Calculated properties

HLE17 run on Mg2CuAl, (0001) film, about 13 Å thick (on the ordered crystal's own axes), with Cd for the outermost Mg finished: mean density of states in a window of roughly ±0.2 eV centred on EF = 0.381 states/eV per atom